Crystal & System & Theory & Remark & Change in enthalpy on reaction, ΔH, at 298 K [eV] \\
\hline
reaction Ru(tmm)(CO)3(g) + HCHO(g) → Ru(s) + CH3CCH(g) + 1/2 C2H2(g) + 4 CO(g) + 3/2 H2(g) & tmm: trimethylenemethane & ωB97M-V with measured sublimation enthalpies & this method missed its lab check & 3.30 \\
WCl6(g) + 3 H2O(g) -> W(s) + 3/2 O2(g) + 6 HCl(g) & - & ωB97M-V with measured sublimation enthalpies & this method missed its lab check & 6.91 \\
reaction Ir(cod)Cp(g) + 23/5 N2H4(g) → Ir(s) + 46/5 HCN(g) + 11/2 H2(g) + 19/5 CH4(g) & cod: 1,5-cyclooctadiene & CCSD(T) with measured sublimation enthalpies & - & 2.84 \\
reaction Ni(CH2CHCH2)Cp(g) + 4 N2H4(g) → Ni(s) + 8 HCN(g) + 9 H2(g) & - & ωB97M(2) with measured sublimation enthalpies & the same calculation in ωB97M-V missed its lab check & 6.12 \\
reaction Ru(dmbd)(CO)3(g) + Al(C2H5)3(g) → RuAl(s) + dmbd(g) + 3 C2H4(g) + 3 CO(g) + 3/2 H2(g) & dmbd: 2,3-dimethylbutadiene & ωB97M-V with measured sublimation enthalpies and rev-vdW-DF2's formation energy of the solid & this method missed its lab check & 2.66 \\
reaction 2 [AlH(CH3)2]2(g) + 1/4 [CuCl]4(g) → CuAl(s) + 2 Al(CH3)3(g) + Al(CH3)2Cl(g) + 2 H2(g) & - & CCSD(T) with measured sublimation enthalpies and rev-vdW-DF2's formation energy of the solid & - & -0.19 \\
the reaction TiF4(g) + 7/2 SiCl4(g) + 15/2 H2(g) → TiSi2(s) + SiHF3(g) + 1/2 SiF2(g) + 14 HCl(g) & - & ωB97M(2) with measured sublimation enthalpies and rev-vdW-DF2's formation energy of the solid & the same calculation in ωB97M-V missed its lab check & 9.44 \\
reaction Ni(Me-amd)2(g) + 2 Al(CH3)3(g) → NiAl(s) + Al(Me-amd)(CH3)2(g) + CH3NC(CH3)NCH2(g) + 1/2 H2(g) + 4 CH3(g) & Me-amd: N,N'-dimethylacetamidinate & ωB97M-V with measured sublimation enthalpies and rev-vdW-DF2's formation energy of the solid & this method missed its lab check & 4.26 \\
the reaction Mo(CH2CHCH2)Cp(CO)2(g) + 21/2 O2(g) → Mo(s) + 8 CO2(g) + 2 CO(g) + 5 H2O(g) & - & ωB97M(2) with measured sublimation enthalpies & the same calculation in ωB97M-V missed its lab check & -44.85 \\
overall reaction Ru(CO)5(g) + 2 Al(C2H5)3(g) = RuAl2(s) + 6 C2H4(g) + 5 CO(g) + 3 H2(g) & - & ωB97M(2) with measured sublimation enthalpies and rev-vdW-DF2's formation energy of the solid & the same calculation in ωB97M-V missed its lab check & 5.30 \\
reaction 5 MoH2Cp2(g) + 3 SiHCl3(g) + 3 H2(g) → Mo5Si3(s) + 10 CpH(g) + 9 HCl(g) & - & ωB97M(2) with measured sublimation enthalpies and rev-vdW-DF2's formation energy of the solid & the same calculation in ωB97M-V missed its lab check & 4.93 \\
reaction Co(Me-amd)2(g) + 8 H2O(g) → Co(s) + 4 CO2(g) + 4 HCN(g) + 15 H2(g) & Me-amd: N,N'-dimethylacetamidinate & ωB97M-V with measured sublimation enthalpies & this method missed its lab check & 8.37 \\
reaction Pt(CH3)3Cp(g) + 23/2 O2(g) → Pt(s) + 8 CO2(g) + 7 H2O(g) & - & ωB97M(2) with measured sublimation enthalpies & the same calculation in ωB97M-V missed its lab check & -51.43 \\